{"formula": "ZrTiPbS2", "sg": "#63", "xc": "HSE06", "lowest optical phonon at the zone centre (negative if imaginary) [cm⁻¹]": -145.2}
{"formula": "BaSi2", "sg": "#191", "case": "under uniaxial strain of +0.5% in the [11-20] direction", "xc": "r²SCAN", "lowest optical phonon at the zone centre (negative if imaginary) [cm⁻¹]": -89.47}
{"formula": "hexagonal diamond Sn", "xc": "MACE-MPA-0 (machine-learned potential)", "lowest optical phonon at the zone centre (negative if imaginary) [cm⁻¹]": 38.45}
{"formula": "NaLaRuH6", "sg": "#216", "case": "+2.25% shear deformation between [001] and [110]", "xc": "PBEsol", "lowest optical phonon at the zone centre (negative if imaginary) [cm⁻¹]": 154.5, "mean electronic relative permittivity": 5.555, "long-wavelength refractive index (mean over directions)": 2.357}